Task: estimate the r²SCAN result for Zr₃Cu₂Zn [P4/mmm].
Answer: states at the Fermi level per eV per atom of its element (Zr 4d) 1.02, states at the Fermi level per eV per atom of its element (Cu 3d) 0.15 and states at the Fermi level per eV per atom of its element (Zn 3d) 0.010